According to HSE06 + spin-orbit coupling, the junction between GaAsSb (Sb fraction 0.75) and In0.4375Ga0.5625P0.3125Sb0.6875, coherently strained to (110)-oriented InAs has a conduction band offset ΔE_c (positive if lower in GaAs0.25Sb0.75) of 0.095 eV and a calculated band gap E_g of In0.4375Ga0.5625P0.3125Sb0.6875 of 0.494 eV.
According to HSE06 + spin-orbit coupling, the junction between InAlP (In fraction 0.4375) and InAlP (In fraction 0.125), coherently strained to (001)-oriented GaAs has a conduction band offset ΔE_c (positive if lower in In0.4375Al0.5625P) of -0.321 eV.